An ordered monolayer of the carboxylic acid C9H18O2 (R-COOH → RCOO* + ½ H2, R = octyl) on clean Al(111) (molecular coverage 4.15 nm⁻², 2 per periodic cell) was studied in rev-vdW-DF2 (remark: this kind of calculation missed its lab check; such changes were mostly too negative; a thicker slab binds a little more weakly), where its work function change upon coating equals -1.65 eV.

SiGe (F-43m) with Mn on 6.25% of the Si sites (1.5×10²¹ cm⁻³) (ordered alloy, periodic array of neutral dopants, at the undoped r2SCAN lattice, no spin-orbit coupling) was studied in HSE06 on r²SCAN geometries (remark: not checked against measurements; its carriers are neither clearly free nor bound; the valence band edge is ill-defined), where its E − E_VBM of the second-lowest minority-spin Mn d level in the conduction band, band average equals 2.63 eV, its bottom of the second-lowest minority-spin Mn d level in the conduction band above the valence band edge equals 2.63 eV, its highest energy of the second-lowest minority-spin manganese d level in the conduction band above the valence-band top equals 2.63 eV, its electron occupancy of the next-to-lowest minority-spin Mn d level lying in the conduction band equals 0.0 % and its on-site Mn weight of the 2nd-lowest minority-spin Mn d state in the CB equals 37 %.

A Cl atom (in Cl5W; bonded to W; Cl-W 2.27 Å; one of 2 alike) of reacted WCl6 (split into Cl5W (on Co and Si) and Cl (on Si)) on clean CoSi₂(111) surface with Si–Co–Si trilayer termination (adsorbed at an areal density of 0.91/nm²) was studied in RPBE ΔSCF on r²SCAN+rVV10 geometries (remark: its lab check passed, but had no case like this; other products may be lower), where its Cl 2p3/2 binding energy (referenced to the Fermi level, calibrated to one measured line) equals 198.07 eV.

A Zn atom (bonded to 4 O; 2.53 Å from the defect) at interstitial H (charge +1; as a hydroxyl; nearest metals In at 2.4 Å, Zn at 2.5 Å, In at 2.6 Å, In at 2.7 Å and In at 3.0 Å) in amorphous 5:1:6 indium-gallium-zinc oxide was studied in r²SCAN (remark: such values missed their lab check; a learned potential made the glass), where its nuclear quadrupole coupling constant C_Q of ⁶⁷Zn equals 16.2 MHz and its EFG tensor asymmetry equals 0.55.

Ti on Al's site at the threading screw (c-type) dislocation in AlN (P63mc) (Burgers vector [0001], line along [0001], lowest core structure found, one defect per 10.0 Å of line) was studied in r²SCAN (remark: this method missed its lab check in Si), where its segregation energy to the dislocation with EF at VBM + 1.18 eV, sign chosen so that positive means attraction equals 1.22 eV and its segregation energy to the dislocation with EF at VBM + 3.33 eV, sign chosen so that positive means attraction equals 2.70 eV.

Within rev-vdW-DF2, the band of the O-H stretch of OH bonded to Hf (one mode per cell) at the reacting site before the step O-H* + SiH3(NSi2H6) → O-SiH3* + disilazane on hydroxylated m-HfO₂(1̄11) with 2.3 terminal and 2.3 bridging OH groups per nm² (cell area 1.3 nm²) is found to have an average length of the stretching bonds of 0.972 Å.

Within HSE06, the point defect Li_{Ga} in beta-gallium oxide (charge 0, spin 1, on the Ga site with 4 O at a mean 1.84 Å, about C1 symmetry, nucleus: Ga with 6 O at 1.92 to 2.08 Å, 4.41 Å from the atom with the most spin) (remark: the isotropic part lacks core polarization) is found to have an A_iso(⁶⁹Ga) of -27.9 MHz and a dipolar hyperfine coupling T(⁶⁹Ga) (A∥ = A_iso + 2T) of 0.25 MHz.

thermal ALD of Pt on Pt(111) from Pt(CH₃)₂(cod), then O₂, then CH₃OH (doses: 10 Pa for 2 s then 100 Pa for 10 s then 100 Pa for 10 s, with 5 s purges, cod: 1,5-cyclooctadiene) was studied in a mean-field microkinetic model on rev-vdW-DF2 (worse than guessing on published processes) (remark: this model missed its lab check; depends on steps whose barriers are unknown; the precursor already loosens a ligand as it lands; the model has no sink for the precursor's carbon, so any that stays limits growth; no sign that the precursor is stable; rests on which adsorbates are assumed to crowd each other; the precursor may go on decomposing, so the real window may end far lower; the film may be impure), where its highest temperature of the ALD window, scanned from 50 to 400 °C equals 400 °C.

Within ωB97X-D3(BJ), the exit-channel complex of the gas-phase InF₃ + SiCl₄ → InClF₂ + SiCl₃F ligand exchange (2S+1 = 1) is found to have a r_In–F (bond cleaved in the reaction) of 2.36 Å, an In-F Mayer bond order (bond broken by the reaction) of 0.14, a r_Si–Cl (bond cleaved in the reaction) of 5.15 Å, a Si-Cl Mayer bond order (bond broken by the reaction) of 0.00, a separation of the indium and chlorine atoms between which the reaction forms a bond of 2.28 Å and an In-Cl MBO (bond formed on reaction) of 1.07.

Within r²SCAN+rVV10, the band of the symmetric Mo-O stretch of O bonded to Mo (one mode per cell) at the reacting site after the step O-H* + MoO2Cl2 → O-MoO2Cl* + HCl on OH/H-terminated GaAs(110) (one OH on each surface Ga, one H on each surface As) (cell area 1.4 nm²) (remark: the product may have lower forms) is found to have an ω_harm of 990 1/cm and a harmonic frequency of the deuterated isotopologue (D replacing H) of 989 1/cm.

Within r²SCAN, the 10 O atoms (those within 4 Å of the defect) at an O vacancy (charge +2; the missing O was bonded to 2 In and 1 Ga; nearest metals Ga at 2.1 Å, In at 2.3 Å, In at 3.2 Å, In at 3.2 Å and Zn at 4.0 Å) in low-density amorphous InGaZnO₄ (4.75 g/cm³) (remark: not checked against measurements; a learned potential made the glass; includes a lasting rearrangement of the glass; without the cell's charged background, about 0.2 eV higher per unit of positive charge) is found to have a mean initial-state O 1s core-level shift (CLS) in binding energy vs. the same atoms without the defect of 0.18 eV.

Within optB86b-vdW on r²SCAN geometries, the point defect Bi_{Mo} in Al1 Mo3 (Pm3̄n) (remark: not checked against measurements) is found to have a dissolution energy of Bi with elemental bulk Bi and Mo as reference states of 3.99 eV.

Within r²SCAN, silica (P4₂/mnm) (rutile-type, [100] uniaxial tension, all other stress components relaxed) (remark: past the first instability in r2SCAN) is found to have a frequency of the softest non-translational phonon mode in a small supercell under 12.5% tensile strain (negative values denote imaginary modes) of -4.61 THz, a frequency of the softest non-translational phonon mode in a small supercell under 15% tensile strain (negative values denote imaginary modes) of -6.96 THz and a frequency of the softest non-translational phonon mode in a small supercell under 17.5% tensile strain (negative values denote imaginary modes) of -8.30 THz.

Within HSE06, the (Ge_{Al}–Mg_{Al}) defect complex in alpha-alumina (lowest-energy configuration for each charge state) (remark: the pair may not be bound; its two charges lie on unlike sites or axes; not checked against measurements) is found to have an ε(0/-2) − E_VBM at ΔV/V = -1.5% (hydrostatic) of 6.273 eV, an ε(0/-2) − E_VBM at ΔV/V = +1.5% (hydrostatic) of 5.981 eV, a (0/-2) charge transition level above the VBM at -2% biaxial strain in the (001) plane of 6.457 eV, a (0/-2) charge transition level above the VBM at +2% biaxial strain in the (001) plane of 5.578 eV, an ε(0/-2) − E_VBM for the lowest-energy orientation under [100] uniaxial stress at -1% strain of 6.173 eV and an ε(0/-2) − E_VBM for the lowest-energy orientation under [100] uniaxial stress at +1% strain of 6.015 eV.

Within HSE06 ΔSCF on r²SCAN geometries, a Zn atom (neighbours O at 1.86, 1.86 and 1.87 Å; nearest metal Zn at 2.93 Å; 2.38 Å from the defect) at an O vacancy (charge +2; the missing O was bonded to 1 Ga and 2 Zn; nearest metals Zn at 2.4 Å, Zn at 2.5 Å, Ga at 3.0 Å, Zn at 3.1 Å and Ga at 3.3 Å) in amorphous 1:1:2 indium-gallium-zinc oxide (remark: not checked against measurements; a learned potential made the glass; without the cell's charged background, about 0.2 eV higher per unit of positive charge) is found to have a core-electron binding energy shift ΔCEBE of Zn 2p from the Zn mean in the defect-free film of 0.66 eV.

Within ωB97M-V/SMD//B3LYP-D4, HF₂⁻ attack on a ScF₂(H₂O)-NHSc(OH)₂(H₂O) cluster representing ScN with Sc–N bond rupture in aqueous medium (with 3 extra explicit water molecules and 1 M etchant, route where the new group first attaches to the metal) (remark: this method missed its lab check; includes the metal's uptake of water; the metal may hold too few waters; forms with a further bridge, which can be much lower, were left out) is found to have a G_rel of the product complex (25 °C, reference: infinitely separated reactants) of -212.4 kJ/mol.